Simulation summary

Formula; Case; Method; Mean distance from F to 2 Ge neighbours (for the defect's F, 64-site cell, one k-point) [Å]
Ge; F at an interstitial site (F_i), at the measured lattice, charge +1, C2 symmetry; RPBE; 1.950